Simulation summary

| Formula | Symmetry | System | Theory | Remark | Lattice thermal conductivity within one 100 nm grain (a) [W/(m K)] | Lattice thermal conductivity within one 100 nm grain (b) [W/(m K)] | Lattice thermal conductivity within one 100 nm grain (c) [W/(m K)] |
|---|---|---|---|---|---|---|---|
| MnV$_{2}$O$_{5}$ | No. 63 | at 300 kelvin | r2SCAN+U | - | 6.1 | 5.9 | 6.2 |
| Ag$_{2}$In$_{2}$Te$_{3}$Se | No. 5 | at 300 kelvin | r2SCAN+rVV10 | - | 0.75 | 0.72 | 0.72 |
| MgNiPdO$_{4}$ | No. 74 | at 300 kelvin | r2SCAN+U | - | 12 | 17 | 10 |
| gamma-CoV$_{2}$O$_{6}$ | No. 2 | at 300 kelvin | r2SCAN+U | - | 3.7 | 3.4 | 3.6 |
| Sr$_{2}$Mn$_{3}$O$_{8}$ | No. 12 | at 300 kelvin | r2SCAN+U | - | 5.6 | 6.6 | 7.9 |
| fresnoite-type Rb$_{2}$V$_{3}$O$_{8}$ | - | at 300 kelvin | r2SCAN+U | - | 1.2 | 1.2 | 0.39 |
| YIn(BO$_{3}$)$_{2}$ | No. 148 | at 300 kelvin | r²SCAN | - | 7.3 | 7.3 | 5.5 |
| SrGeIrO$_{6}$ | No. 163 | at 300 kelvin | r²SCAN | - | 5.7 | 5.7 | 2.5 |
| GaN | No. 136 | at 600 kelvin | r²SCAN | - | 19 | 19 | 30 |
| ZnBeSe$_{2}$ | No. 115 | at 600 kelvin | r²SCAN | - | 7.0 | 7.0 | 4.6 |
| BaSr$_{2}$S$_{3}$ | No. 164 | at 300 kelvin | r2SCAN+rVV10 | - | 3.8 | 3.8 | 3.0 |
| Ag$_{2}$CdSiTe$_{2}$Se$_{2}$ | No. 42 | at 300 kelvin | r2SCAN+rVV10 | - | 0.48 | 0.48 | 0.30 |
| α-Fe$_{6}$Ga$_{5}$ | - | at 300 kelvin | r²SCAN | metallic, and in good metals electrons carry most of the heat; the lattice part leaves out scattering by electrons, so may be too high | 2.1 | 1.8 | 1.8 |
| BaP$_{3}$ | No. 14 | at 300 kelvin | r2SCAN+rVV10 | - | 1.4 | 1.1 | 1.5 |
| Ag$_{2}$PdPt$_{3}$S$_{8}$ | No. 10 | at 600 kelvin | r²SCAN | - | 1.3 | 1.7 | 1.5 |
| Ca$_{3}$Al$_{2}$P$_{4}$ | No. 15 | at 600 kelvin | r²SCAN | - | 1.2 | 1.3 | 1.1 |